Simulation summary

cubic diamond (C), substitutional nickel dopant (Ni<sub>C</sub>), charge -2, spin 1, about C3v symmetry, nucleus: C with 3 C at 1.48 Å and 1 Ni at 1.77 Å, 1.77 Å from the atom with the most spin; PBEsol on HSE06 geometries; ¹³C Fermi contact term a: -4.88 MHz; dipolar ¹³C hyperfine coupling constant T (A∥ = a<sub>iso</sub> + 2T): 0.76 MHz; net unpaired spin inside the atomic Voronoi polyhedron: 0.021 electrons
3C-SiC (F-43m), Sc on Si's site, 3C polytype, charge 0, spin 1/2, about C3v symmetry, nucleus: C with 3 Si at 1.87 Å and 1 Sc at 2.17 Å, with the most spin; HSE06; ¹³C Fermi contact term a: 58.5 MHz; dipolar ¹³C hyperfine coupling constant T (A∥ = a<sub>iso</sub> + 2T): 54.9 MHz; net unpaired spin inside the atomic Voronoi polyhedron: 0.575 electrons; net s-electron spin within the atom's projector augmented-wave sphere: 0.019 electrons; p-orbital spin population in the atom's PAW sphere: 0.310 electrons